Calculated properties

An antimony atom occupying an indium lattice site in Ga1 In1 O4 Zn1 in R3m, #160 (ordered model, charge +2) was studied in HSE06 (partly with r2SCAN force constants) + T-matrix (remark: not checked against measurements; the defect's scattering is probably a little low; a weak resonance can come from the cell's size; the real, disordered material conducts heat much less well), where its frequency of resonant phonon scattering equals 2.6 THz.